Relaxed structures from a DFT study of HI adsorbed on Si-terminated TaSi2(10-12) precovered with 7.9 Si per nm²

They can include metastable forms and reference structures, such as a clean host or a free molecule. Learned potentials proposed many of the starting structures, and made any amorphous part.

A slab (HISi72Ta27), relaxed in rev-vdW-DF2 with the first 45 atoms held:
101
Lattice="14.3049 0 0 -4.6427 10.6756 0 0 0 25" pbc="T T F"
Si 10.787 1.638 6
Si 6.519 2.264 6.038
Si -0.298 5.197 6
Si 9.74 5.822 6.038
Si 2.923 8.755 6
Si -1.344 9.381 6.038
Si 13.721 0.529 6.488
Si 2.636 4.087 6.488
Si 5.857 7.646 6.488
Ta 8.317 0.564 6.88
Si 4.068 1.101 6.86
Ta 11.538 4.123 6.88
Si 7.289 4.66 6.86
Ta 0.454 7.681 6.88
Si 10.509 8.218 6.86
Ta 0.257 3.004 7.31
Ta 3.478 6.563 7.31
Ta 6.698 10.121 7.31
Ta 1.67 0.107 7.74
Ta 4.891 3.665 7.74
Ta 8.112 7.224 7.74
Si 9.069 3.049 7.759
Si -2.015 6.607 7.759
Si 1.205 10.166 7.759
Si 12.182 1.921 8.132
Si 1.098 5.48 8.132
Si 4.319 9.038 8.132
Si 6.761 2.045 8.581
Si 2.493 2.671 8.62
Si 9.981 5.604 8.581
Si 5.714 6.229 8.62
Si -1.103 9.162 8.581
Si 8.935 9.788 8.62
Si 9.695 0.936 9.069
Si -1.389 4.494 9.069
Si 1.831 8.053 9.069
Si 0.042 1.508 9.442
Si 3.263 5.067 9.442
Si 6.483 8.625 9.442
Ta 4.291 0.971 9.461
Ta 7.512 4.53 9.461
Ta 10.733 8.088 9.461
Ta 10.536 3.411 9.891
Ta -0.548 6.97 9.891
Ta 2.672 10.528 9.891
Ta 11.948 0.504 10.326
Si 5.056 3.451 10.305
Ta 0.86 4.063 10.329
Si 8.279 7.01 10.303
Ta 4.081 7.622 10.323
Si -2.806 10.568 10.31
Si 8.161 2.298 10.704
Si 11.382 5.856 10.703
Si 0.295 9.418 10.704
Si 2.762 2.491 11.165
Si 12.765 3.045 11.197
Si 5.981 6.049 11.154
Si 1.685 6.596 11.191
Si 9.209 9.61 11.171
Si 4.905 10.157 11.188
Si 8.879 4.869 11.649
Si 5.658 1.318 11.659
Si -2.204 8.435 11.668
Ta 0.335 1.429 12.042
Ta 3.57 4.992 12.04
Ta 6.787 8.55 12.04
Si 10.327 1.957 12.158
Si -0.766 5.519 12.166
Si 2.458 9.072 12.153
Ta 3.265 0.272 12.439
Ta 6.489 3.829 12.435
Ta 9.709 7.377 12.429
Ta 7.876 0.909 12.858
Ta 11.083 4.475 12.862
Ta 0.017 8.028 12.857
Si 12.023 0.366 12.968
Si 0.926 3.92 12.977
Si 4.15 7.482 12.965
Si 7.436 6.275 13.249
Si 4.216 2.724 13.264
Si -3.641 9.828 13.287
Si 12.993 2.961 13.736
Si 8.811 3.261 13.694
Si 1.911 6.486 13.725
Si -2.283 6.827 13.725
Si 5.138 10.06 13.716
Si 0.962 10.394 13.694
Si 1.824 1.794 14.286
Si 5.08 5.376 14.289
Si 8.286 8.921 14.272
Si 13.72 0.805 14.711
Si 2.653 4.348 14.703
Si 9.695 5.808 14.707
Si 5.866 7.906 14.695
Si 6.647 2.265 14.753
Si -1.107 9.412 14.777
Si 3.973 1.059 15.198
Si 7.202 4.564 15.199
Si 10.371 8.088 15.196
H -1.547 5.866 15.657
I -0.662 5.335 16.983

A slab (HISi72Ta27), relaxed in rev-vdW-DF2 with the first 45 atoms held:
101
Lattice="14.3049 0 0 -4.6427 10.6756 0 0 0 25" pbc="T T F"
Si 10.787 1.638 6
Si 6.519 2.264 6.038
Si -0.298 5.197 6
Si 9.74 5.822 6.038
Si 2.923 8.755 6
Si -1.344 9.381 6.038
Si 13.721 0.529 6.488
Si 2.636 4.087 6.488
Si 5.857 7.646 6.488
Ta 8.317 0.564 6.88
Si 4.068 1.101 6.86
Ta 11.538 4.123 6.88
Si 7.289 4.66 6.86
Ta 0.454 7.681 6.88
Si 10.509 8.218 6.86
Ta 0.257 3.004 7.31
Ta 3.478 6.563 7.31
Ta 6.698 10.121 7.31
Ta 1.67 0.107 7.74
Ta 4.891 3.665 7.74
Ta 8.112 7.224 7.74
Si 9.069 3.049 7.759
Si -2.015 6.607 7.759
Si 1.205 10.166 7.759
Si 12.182 1.921 8.132
Si 1.098 5.48 8.132
Si 4.319 9.038 8.132
Si 6.761 2.045 8.581
Si 2.493 2.671 8.62
Si 9.981 5.604 8.581
Si 5.714 6.229 8.62
Si -1.103 9.162 8.581
Si 8.935 9.788 8.62
Si 9.695 0.936 9.069
Si -1.389 4.494 9.069
Si 1.831 8.053 9.069
Si 0.042 1.508 9.442
Si 3.263 5.067 9.442
Si 6.483 8.625 9.442
Ta 4.291 0.971 9.461
Ta 7.512 4.53 9.461
Ta 10.733 8.088 9.461
Ta 10.536 3.411 9.891
Ta -0.548 6.97 9.891
Ta 2.672 10.528 9.891
Ta 11.945 0.505 10.329
Si 5.058 3.451 10.304
Ta 0.86 4.063 10.323
Si 8.279 7.009 10.307
Ta 4.083 7.621 10.325
Si -2.807 10.568 10.307
Si 8.162 2.297 10.703
Si 11.38 5.859 10.703
Si 0.295 9.415 10.706
Si 2.759 2.489 11.154
Si 12.768 3.04 11.193
Si 5.987 6.051 11.168
Si 1.684 6.597 11.188
Si 9.206 9.611 11.168
Si 4.903 10.161 11.196
Si 5.658 1.312 11.646
Si 8.882 4.875 11.663
Si -2.207 8.435 11.665
Ta 0.345 1.432 12.038
Ta 3.568 4.992 12.042
Ta 6.781 8.547 12.042
Si 10.319 1.962 12.167
Si -0.763 5.514 12.156
Si 2.462 9.072 12.155
Ta 3.269 0.272 12.438
Ta 6.49 3.819 12.431
Ta 9.704 7.389 12.433
Ta 7.863 0.915 12.859
Ta 11.099 4.473 12.858
Ta 0.013 8.023 12.86
Si 12.015 0.365 12.975
Si 0.927 3.919 12.969
Si 4.157 7.484 12.966
Si 4.214 2.719 13.244
Si 7.443 6.268 13.282
Si -3.645 9.839 13.273
Si 12.993 2.932 13.728
Si 8.801 3.264 13.723
Si 1.914 6.493 13.716
Si -2.269 6.832 13.701
Si 5.133 10.083 13.735
Si 0.955 10.384 13.687
Si 1.847 1.809 14.289
Si 5.08 5.373 14.279
Si 8.267 8.916 14.284
Si 13.737 0.795 14.708
Si 6.471 2.238 14.707
Si 2.649 4.345 14.695
Si 5.855 7.921 14.705
Si 9.902 5.844 14.752
Si -1.15 9.402 14.773
Si 3.99 1.037 15.199
Si 7.159 4.508 15.202
Si 10.397 8.159 15.193
H 9.537 2.35 15.654
I 10.426 1.806 16.975

A slab (HISi72Ta27), relaxed in rev-vdW-DF2 with the first 45 atoms held:
101
Lattice="14.3049 0 0 -4.6427 10.6756 0 0 0 25" pbc="T T F"
Si 10.787 1.638 6
Si 6.519 2.264 6.038
Si -0.298 5.197 6
Si 9.74 5.822 6.038
Si 2.923 8.755 6
Si -1.344 9.381 6.038
Si 13.721 0.529 6.488
Si 2.636 4.087 6.488
Si 5.857 7.646 6.488
Ta 8.317 0.564 6.88
Si 4.068 1.101 6.86
Ta 11.538 4.123 6.88
Si 7.289 4.66 6.86
Ta 0.454 7.681 6.88
Si 10.509 8.218 6.86
Ta 0.257 3.004 7.31
Ta 3.478 6.563 7.31
Ta 6.698 10.121 7.31
Ta 1.67 0.107 7.74
Ta 4.891 3.665 7.74
Ta 8.112 7.224 7.74
Si 9.069 3.049 7.759
Si -2.015 6.607 7.759
Si 1.205 10.166 7.759
Si 12.182 1.921 8.132
Si 1.098 5.48 8.132
Si 4.319 9.038 8.132
Si 6.761 2.045 8.581
Si 2.493 2.671 8.62
Si 9.981 5.604 8.581
Si 5.714 6.229 8.62
Si -1.103 9.162 8.581
Si 8.935 9.788 8.62
Si 9.695 0.936 9.069
Si -1.389 4.494 9.069
Si 1.831 8.053 9.069
Si 0.042 1.508 9.442
Si 3.263 5.067 9.442
Si 6.483 8.625 9.442
Ta 4.291 0.971 9.461
Ta 7.512 4.53 9.461
Ta 10.733 8.088 9.461
Ta 10.536 3.411 9.891
Ta -0.548 6.97 9.891
Ta 2.672 10.528 9.891
Ta 11.946 0.504 10.328
Si 5.057 3.452 10.303
Ta 0.861 4.063 10.324
Si 8.278 7.01 10.306
Ta 4.083 7.621 10.325
Si -2.806 10.568 10.307
Si 8.161 2.299 10.704
Si 11.381 5.858 10.704
Si 0.296 9.416 10.706
Si 2.762 2.49 11.16
Si 12.768 3.041 11.191
Si 5.986 6.051 11.165
Si 1.683 6.599 11.189
Si 9.207 9.609 11.168
Si 4.903 10.159 11.192
Si 5.661 1.315 11.654
Si 8.881 4.874 11.658
Si -2.205 8.433 11.664
Ta 0.343 1.431 12.04
Ta 3.564 4.992 12.04
Ta 6.783 8.547 12.041
Si 10.324 1.958 12.164
Si -0.762 5.516 12.158
Si 2.462 9.074 12.156
Ta 3.269 0.271 12.436
Ta 6.487 3.824 12.429
Ta 9.707 7.385 12.434
Ta 7.873 0.915 12.863
Ta 11.097 4.472 12.86
Ta 0.013 8.026 12.862
Si 12.013 0.362 12.973
Si 0.928 3.92 12.967
Si 4.154 7.48 12.967
Si 4.218 2.719 13.255
Si 7.442 6.271 13.271
Si -3.642 9.836 13.275
Si 12.996 2.939 13.724
Si 8.805 3.275 13.701
Si 1.913 6.494 13.718
Si -2.272 6.83 13.706
Si 5.134 10.068 13.725
Si 0.957 10.389 13.696
Si 1.844 1.802 14.284
Si 5.066 5.364 14.279
Si 8.27 8.912 14.278
Si 13.731 0.794 14.702
Si 6.577 2.264 14.732
Si 2.647 4.346 14.696
Si 5.856 7.918 14.704
Si 9.879 5.831 14.754
Si -1.157 9.407 14.767
Si 3.986 1.043 15.196
Si 7.179 4.56 15.195
Si 10.397 8.146 15.193
I 10.072 1.76 16.766
H 11.209 1.711 17.945

A slab (HISi72Ta27), relaxed in rev-vdW-DF2 with the first 45 atoms held:
101
Lattice="14.3049 0 0 -4.6427 10.6756 0 0 0 25" pbc="T T F"
Si 10.787 1.638 6
Si 6.519 2.264 6.038
Si -0.298 5.197 6
Si 9.74 5.822 6.038
Si 2.923 8.755 6
Si -1.344 9.381 6.038
Si 13.721 0.529 6.488
Si 2.636 4.087 6.488
Si 5.857 7.646 6.488
Ta 8.317 0.564 6.88
Si 4.068 1.101 6.86
Ta 11.538 4.123 6.88
Si 7.289 4.66 6.86
Ta 0.454 7.681 6.88
Si 10.509 8.218 6.86
Ta 0.257 3.004 7.31
Ta 3.478 6.563 7.31
Ta 6.698 10.121 7.31
Ta 1.67 0.107 7.74
Ta 4.891 3.665 7.74
Ta 8.112 7.224 7.74
Si 9.069 3.049 7.759
Si -2.015 6.607 7.759
Si 1.205 10.166 7.759
Si 12.182 1.921 8.132
Si 1.098 5.48 8.132
Si 4.319 9.038 8.132
Si 6.761 2.045 8.581
Si 2.493 2.671 8.62
Si 9.981 5.604 8.581
Si 5.714 6.229 8.62
Si -1.103 9.162 8.581
Si 8.935 9.788 8.62
Si 9.695 0.936 9.069
Si -1.389 4.494 9.069
Si 1.831 8.053 9.069
Si 0.042 1.508 9.442
Si 3.263 5.067 9.442
Si 6.483 8.625 9.442
Ta 4.291 0.971 9.461
Ta 7.512 4.53 9.461
Ta 10.733 8.088 9.461
Ta 10.536 3.411 9.891
Ta -0.548 6.97 9.891
Ta 2.672 10.528 9.891
Ta 11.946 0.504 10.326
Si 5.056 3.451 10.306
Ta 0.861 4.062 10.326
Si 8.278 7.011 10.304
Ta 4.082 7.622 10.325
Si -2.805 10.567 10.303
Si 8.158 2.3 10.704
Si 11.383 5.855 10.706
Si 0.296 9.415 10.706
Si 2.767 2.495 11.165
Si 12.767 3.04 11.19
Si 5.983 6.051 11.159
Si 1.683 6.601 11.192
Si 9.207 9.609 11.162
Si 4.905 10.156 11.193
Si 5.657 1.317 11.664
Si 8.882 4.874 11.651
Si -2.205 8.429 11.66
Ta 0.347 1.431 12.036
Ta 3.562 4.992 12.042
Ta 6.79 8.552 12.045
Si 10.324 1.953 12.155
Si -0.758 5.516 12.161
Si 2.458 9.073 12.16
Ta 3.264 0.27 12.427
Ta 6.487 3.831 12.432
Ta 9.708 7.383 12.435
Ta 7.873 0.907 12.858
Ta 11.093 4.469 12.865
Ta 0.008 8.029 12.867
Si 12.02 0.37 12.971
Si 0.939 3.922 12.968
Si 4.152 7.482 12.97
Si 4.224 2.719 13.276
Si 7.435 6.278 13.252
Si -3.643 9.831 13.269
Si -1.288 2.958 13.715
Si 8.811 3.276 13.677
Si 1.912 6.5 13.725
Si -2.282 6.821 13.705
Si 5.137 10.066 13.731
Si 0.943 10.388 13.705
Si 1.839 1.799 14.271
Si 5.073 5.364 14.289
Si 8.3 8.936 14.286
Si 13.737 0.797 14.7
Si 2.65 4.351 14.702
Si 9.777 5.8 14.734
Si 5.867 7.911 14.697
Si -1.257 9.399 14.734
Si 6.731 2.293 14.772
Si 3.954 1.023 15.193
Si 7.217 4.606 15.2
Si 10.394 8.088 15.2
H 11.132 2.853 15.674
I 10.531 2.1 17.018
